Simulation summary

Within DFT (PBEsol), O5RuW in C2/c, no. 15 is found to have a V/N of 14.9 A^3/atom.
UCo2Ni2In in Imm2 was studied in DFT-LDA, where its calculated bandgap energy equals 0.00 eV.
CrN5Nb2Ti2 in R3m, no. 160 was studied in r2SCAN meta-GGA, where its net spin moment equals 0.26 μB per atom.
BiGaO3 in R-3c was studied in SevenNet-l3i5 (machine-learned potential), where its wavenumber of the lowest-lying optical phonon at the Brillouin zone centre (negative if imaginary) equals -134.3 1/cm.
HgNdOP in R-3m, no. 166 was studied in DFT (PBEsol), where its net spin moment equals 0.75 μB per atom.
HfMgN2 in P3m1, no. 156 was studied in PET-MAD-S 1.6 (machine-learned potential), where its V/N equals 12.4 A^3/atom.
BiSbSc2 in R-3m, no. 166 was studied in SOGGA, where its V/N equals 25.1 A^3/atom.
AgGeInSe4 in I-4, no. 82 was studied in WC, where its me* equals 0.08 m_0.
Fe4Mn in C2/m, no. 12 (+3.6% biaxial strain in the (001) plane, other dimensions held) was studied in DFT (PBEsol), where its net spin moment equals 1.93 μB per atom.
Within r2SCAN meta-GGA, AsB5P2Sb2 in R3m, no. 160 is found to have a V/N of 14.6 A^3/atom.
When In2Te3 (ZnS type, F-43m) is measured, the formation enthalpy is -199 kJ/mol (298 K). In2Te3 in Imm2 was studied in BEEF-vdW, where its heat of formation equals -0.31 eV atom⁻¹.
lanthanum pyrosilicate (La2Si2O7) in P2_1, no. 4 was studied in SevenNet-0 (machine-learned potential), where its bulk elastic modulus equals 99 GPa.
C20H8S2 in P2_1/c, no. 14 (at 3 GPa) was studied in r2SCAN+D3(BJ), where its calculated minimum direct band gap equals 2.024 eV.
Within PBEsol+D3(BJ), C4H9PO4Se in Pc, no. 7 (at 4 GPa) is found to have a calculated bandgap energy of 3.65 eV.
Within PET-OMat-S (machine-learned potential), MoNbPt6 in P4/mmm, no. 123 (-1.5% biaxial strain in the (001) plane) is found to have a strain-induced change in total energy of 7.470 meV per atom and an avg. in-plane stress (+ = tension) of -5.250 GPa.
C2Ge2Si3 in R3m, no. 160 (at 3 GPa) was studied in DFT-LDA, where its average DOS within approximately ±0.4 eV of the Fermi level equals 0.153 states/eV per atom.